Calculated properties

| Compound | Case | Method | Remark | Result |
|---|---|---|---|---|
| wurtzite AlN with 8.33% Zn and 8.33% Hf on the cation sublattice | zero stress, one Al$_{40}$Zn$_4$Hf$_4$N$_{48}$ SQS supercell, coherent switching path through the planar layered-hexagonal structure | r2SCAN | not checked against measurements | energy barrier for polarization reversal 196.1 meV per formula unit; energy of the switched state relative to the initial state, with the dopant sites unchanged 2.2 meV per formula unit; ½ΔP on switching, c-axis component 125.4 μC/cm² |
| polar orthorhombic (Pca21) Hf0.5Zr0.5O2 | (111) film at +2% biaxial strain, one quasi-random Hf16Zr16O64 cell, uniform polarization reversal through the tetragonal structure | HSE06 on r²SCAN+rVV10 geometries | not checked against measurements | energy barrier for polarization reversal 46.2 meV per formula unit |
| wurtzite AlN doped with 4.17% Y on the cation sites | 0 GPa, one Al$_{46}$Y$_2$N$_{48}$ quasirandom supercell, lowest of the unconstrained ferroelectric switching paths found, 48 formula units | LDA | not checked against measurements | energy barrier for polarization reversal 85.2 meV per formula unit |
| wurtzite AlN with Sc on 41.7% of the cation sites | (0001) film at -1% biaxial strain, one quasi-random Al28Sc20N48 cell, uniform polarization reversal through the layered hexagonal structure | r²SCAN+rVV10 | not checked against measurements | energy barrier for polarization reversal 235.6 meV per formula unit; energy of the switched state relative to the initial state, with the dopant sites unchanged -2.8 meV per formula unit |